DFT results

Calculations on Sr$_6$Te$_2$S$_3$Se (C2) with HSE06 yield a calculated electronic band gap of 2.73 eV.